| crystal | system | functional | remark | alloy formation energy referenced to the corresponding MgSnBr6 and MgSnI6 sheets [meV atom⁻¹] |
|---|---|---|---|---|
| MgSnIBr5 | sheet | DFT (PBE) | doubtful: the cell and its end members may not have kept one structure | 1.918 |